First-principles data

Q: What does r²SCAN+rVV10//rev-vdW-DF2 give for AlH2* → AlH* + H* on Al/Rh-terminated RhAl(110) (remark: this method puts whole depositions too far uphill)?
A: The reaction energy with each species adsorbed separately is -0.04 eV.

Task: estimate the HSE06 on r²SCAN geometries result for an O atom (neighbours Ga at 1.92 Å (which has 5 O), Ga at 1.95 Å (3 O), In at 2.19 Å (5 O); 2.67 Å from the defect) at an O vacancy (charge +1; the missing O was bonded to 3 Ga; nearest metals Ga at 1.8 Å, Ga at 2.4 Å, Ga at 2.8 Å, Ga at 2.9 Å and Ga at 3.1 Å) in amorphous indium gallium zinc oxide with an atomic ratio of In:Ga:Zn = 1:4:1 (remark: a learned potential made the glass; this form is never the stable one in HSE06).
Answer: l = 0 component of the spin population in the atom's PAW augmentation sphere 0.007 electrons and p contribution to the atom's net spin in its projector augmented-wave (PAW) sphere 0.051 electrons

Task: estimate the r²SCAN-D4//ωB97X-D3(BJ) result for the gas-phase dissociative ionization e⁻ + WF6(SMe2) → WF5(SMe2)⁺ + F + 2 e⁻ (remark: not checked against measurements).
Answer: minimum energy thermochemically required for the reaction at 0 K 11.84 eV

Q: What does r²SCAN ΔSCF on r²SCAN+rVV10 geometries give for an F atom (in a molecule with no bond to the surface; bonded to C; F-C 1.31 Å; one of 4 alike) of intact adsorbed hexafluorobutadiene on a-SiO2 (4.1 OH/nm²) (adsorbed at an areal density of 0.69/nm²) (remark: not checked against measurements; one small patch, and a learned potential made the glass; the surface is metastable, as it has a lower form)?
A: The F 1s binding energy shift vs. C-bonded F in gaseous C4F6 (F–C bond length 1.31 Å) is -0.80 eV, the initial-state part of the F 1s shift (relative to F bonded to C in gaseous C4F6, 1.31 Å from its heavy neighbour) is 0.03 eV and the final-state (screening) part of the F 1s shift (relative to F bonded to C in gaseous C4F6, 1.31 Å from its heavy neighbour) is -0.83 eV.

Task: estimate the HSE06 on r²SCAN+rVV10 geometries result for a slab model of the tetragonal ZrO2 (001) surface (P42/nmc, free-standing, 6 cation layers) (orientation given for a 3.6 × 3.6 × 5.2 Å bulk cell, each surface with 1 NH in place of 1 O per 26 Å²) (remark: not checked against measurements; sensitive to the arrangement of H; the k-mesh can miss a band edge).
Answer: ionisation energy (mean of both faces) 6.29 eV, χ (mean of both faces) 2.37 eV and calculated energy gap (counting any surface states) 3.9 eV

Q: What does DFT (LDA) give for charge-compensated Bi-doped tetragonal ZrO2 (P42/nmc) with Bi on 12.5% of cation sites and vacancies on 3.12% of O sites (relaxed lattice parameters and positions (zero stress), one Zr28Bi4O62 SQS, no configurational averaging) (remark: not checked against measurements)?
A: The min(apc, bpc, cpc) is 5.076 Å, the intermediate axis length of the pseudocubic unit cell is 5.088 Å and the longest cell edge in the pseudocubic setting is 5.160 Å.

Task: estimate the DFT (r2SCAN) result for the 96 O atoms in amorphous In-Ga-Zn oxide (In:Ga:Zn = 1:3:2) (defect-free, quenched sample 3) (remark: such values missed their lab check; a learned potential made the glass).
Answer: all-site mean magnitude of C_Q (e²qQ/h) for ¹⁷O 3.90 MHz, magnitude of the ¹⁷O quadrupole coupling constant C_Q averaged over the 58 atoms with 3 metal nearest neighbors 4.73 MHz and magnitude of the ¹⁷O quadrupole coupling constant C_Q averaged over the 36 atoms with 4 metal nearest neighbors 2.60 MHz

Q: What does PBEsol on rescaled r²SCAN geometries give for a freestanding (110) thin film (t = 1.9 nm) of Ru-Al compound RuAl [Pm-3m] (9-atomic-layer slab, ordered O adsorption on the top side at a coverage of 7.9 × 10¹⁴ atoms/cm²) (remark: this method missed its lab check on elements' work functions)?
A: The mean work function φ (upper and lower surfaces) is 5.28 eV.

Task: estimate the ωB97M-V/C-PCM//B3LYP-D4 result for rupture of the silicon–oxygen bond of the low-k organosilicate model compound Si(CH3)2(OH)-OH by H3PO4 in an aqueous medium (adduct-free direct pathway, 1 M etchant, 3 added explicit waters) (remark: this method missed its lab check).
Answer: ΔG(separated reactants → reactant complex) at 25 °C 11.2 kJ/mol, ΔGTS vs. isolated reactants (Si–O formation + Si–O scission + 2 H transfers, T = 25 °C) 92.9 kJ/mol and Gibbs free energy of the product complex relative to the separated reactants at 25 °C -0.7 kJ/mol

Q: What does LAK on r²SCAN geometries give for an O atom (bonded to 2 In, 1 Ga and 1 Zn; 3.95 Å from the defect) at an O vacancy (charge 0; the missing O was bonded to 1 In, 1 Ga and 1 Zn; nearest metals Ga at 1.6 Å, In at 1.8 Å, Zn at 1.9 Å, Zn at 3.1 Å and Zn at 3.1 Å) in low-density a-InGaZnO4 (ρ = 5.53 g/cm³) (remark: such values missed their lab check; a learned potential made the glass; includes a lasting rearrangement of the glass)?
A: The ¹⁷O C_Q is -2.50 MHz.

Q: What does detailed balance with unit sticking on RPBE//rev-vdW-DF2 give for cyclo-C(CH2)CHCHCHCH adsorbed on the Al/Sc-terminated Al3Sc(111) surface (remark: the same calculation in rev-vdW-DF2 missed its lab check on binding energies)?
A: The log10(k_des/s⁻¹) at 200 °C is 5.8, the log10(k_des/s⁻¹) at 300 °C is 7.9 and the log10(k_des/s⁻¹) at 400 °C is 9.3.

Q: What does DFT (r2SCAN) give for wurtzite AlN with Sc on 33.3% of the cation sites ((0001) film at -2% biaxial strain, one quasi-random Al32Sc16N48 cell, uniform polarization reversal through the layered hexagonal structure) (remark: the same calculation in r2SCAN+rVV10 missed its lab check; real films switch at far lower fields)?
A: The Ec,int from the path's maximum slope, forward direction is 31.6 MV/cm and the intrinsic Ec from the steepest slope of the path (backward) is 31.5 MV/cm.

Task: estimate the DFT (r2SCAN) result for an N dangling bond (backed by two Si) near the interface of Si3N4 on the polar faces of Al0.25Ga0.75N (4.8 Å into the amorphous Si3N4 from interface 2, the N face, (000-1), of Al0.25Ga0.75N against Si3N4, total charge 0, reaction: N• + H2 → N-H + H) (remark: one path at one site in one model; not checked against measurements).
Answer: forward activation energy 0.06 eV, reverse energy barrier 0.40 eV and energy change of the reaction (products minus reactants) -0.34 eV

Task: estimate the optB88-vdW//rev-vdW-DF2 result for Cu(cyclo[CCHCHCHCH])(P(CH3)3) adsorbed on Cu(111) (remark: the same calculation in rev-vdW-DF2 missed its lab check).
Answer: formation energy ΔEf with respect to solid copper and gaseous CH4, PH3 and H2 6.16 eV

Q: What does DFT-PBEsol give for Y,Mo-codoped polar orthorhombic ZrO2 (Pca2₁) with 12.5% Y and 6.25% Mo on the cation sites (stress-free, one SQS (Zr26Y4Mo2O64), homogeneous switching, polar layers become spacers and spacers become polar) (remark: the same calculation in r2SCAN+rVV10 missed its lab check; real films switch at far lower fields)?
A: The Ec,int from the path's maximum slope, forward direction is 7.1 MV/cm and the intrinsic Ec from the steepest slope of the path (backward) is 6.9 MV/cm.

Q: What does PBEsol on r²SCAN geometries give for Au-for-Ti substitution in amorphous TiN (averaged over sites) (remark: not checked against measurements; a learned potential made the glass; some hops differ from the host atom's; other atoms move most in some hops; some hops don't start from their lowest state; sites were chosen for an easy hop of the host's atom)?
A: The Q − Q_self for the vacancy hop, with Ti as the self-diffusing atom (barrier difference less binding) is -1.23 eV.

Q: What does r²SCAN ΔSCF give for the F_O–Al_Ga complex in beta-Ga2O3 [C2/m] (charge +1, on the Ga site with 6 O at 1.94 to 2.07 Å and the O site with 3 Ga at 1.84 to 1.94 Å, atom: Al with 5 O at 1.85 to 1.98 Å and 1 F at 2.02 Å, part of the defect) (remark: such values missed their lab check, which had only other elements)?
A: The Al 2p BE shift referenced to the aluminum-on-gallium defect with charge 0 is 0.78 eV, the initial-state contribution to the Al 2p core-level shift relative to substitutional Al on the Ga site in charge state 0 is 0.73 eV and the core-hole screening contribution to the Al 2p binding-energy shift with respect to substitutional Al_Ga with charge 0 is 0.05 eV.

Task: estimate the HSE06-D3(BJ)//r²SCAN+rVV10 with a CCSD(T) cluster correction result for the etch step (*N)2(*NH)SiBr + HF(g) + H2O(g) → (*N)2SiBrF···*NH2 + H2O(g) (HF adding across the Si-N back bond (to *NH), with H2O as the proton's relay) on β-Si3N4(0001) with 6.0 NH2 and 6.0 NH per nm² (1.50 nm² cell) (remark: r2SCAN+rVV10 missed its lab check on barriers; other bonds change too; the product isn't quite the equation's).
Answer: reverse activation energy relative to the adsorbed products 2.37 eV

Task: estimate the r²SCAN+rVV10 result for the reaction [C2H3O2]* + MoCl5 → Cl* + [C2H3O2]MoCl4* at a full inhibitor layer of acetic acid (bound by AcOH → C2H3O2* + ½ H2; 7.2 per nm²), less one molecule per cell, on bare Pt(111) slab (in-plane cell area 1.67 nm²).
Answer: q_Bader of the reacting Pt atom at the transition state 0.06 e, q_Bader of the reacting O atom at the transition state -1.13 e, q_Bader of the reacting Mo atom at the transition state 2.15 e and q_Bader of the reacting Cl atom at the transition state -0.50 e

Task: estimate the PBE0-D3(BJ)/SMD//B3LYP-D4 result for the aqueous cleavage of the Si-O bond of Si(CH3)3-OSi(OH)3 (a cluster model of a silylated oxide or low-k film) by HO2⁻ (keeping its O-O bond) (associative attack at 1 molar etchant, with 3 more water molecules included explicitly) (remark: this method missed its lab check; the change with temperature is unreliable).
Answer: log10 of the Eyring rate constant per bond (s⁻¹) at 80 °C and 1 M etchant -0.2

Q: What does scalar-relativistic CCSD(T) give for the Ir + Tl system (two neutral atoms in free space) (lowest potential curve found, separated-atom asymptote set to zero) (remark: not checked against measurements)?
A: The E_int at R = 0.45 Å is 8154.4 eV, the E_int at R = 1 Å is 363.3 eV and the E_int at R = 1.1 Å is 232.7 eV.

Q: What does HSE06-D3(BJ)//r²SCAN+rVV10 give for the reaction F* + H* → HF(g) (recombinative desorption) at an atom of a step's edge and the lower terrace's nearest (Si-F and C-H) on otherwise H-covered 4H-SiC(000-1) with bilayer steps (2.62 nm² cell) (remark: r2SCAN+rVV10 missed its lab check on barriers; a state with two lone dangling bonds may have a lower, spin-polarized form; the saddle may be that of another motion)?
A: The E_act is 4.77 eV, the reverse activation energy from the adsorbed products is 0.02 eV and the overall energy barrier including desorption (largest rise from any state to a later one) is 5.11 eV.

Task: estimate the CCSD(T)//ωB97X-D3(BJ) result for the gas-phase dissociative ionization e⁻ + Al(tBu)Cl2 → AlCl2⁺ + tBu + 2 e⁻ (remark: not checked against measurements).
Answer: minimum energy thermochemically required for the reaction at 0 K 10.89 eV

Q: What does DFT (r2SCAN) give for the H_i–Sn_Hf complex in baddeleyite-type HfO2 (charge -1, atom: Hf with 7 O at 2.06 to 2.31 Å and 1 H at 2.08 Å, 2.1 Å from the defect)?
A: The net Bader charge on Hf in the ground state is 2.60 e and the Hf Bader charge variation ΔQ with respect to the perfect lattice is -0.05 e.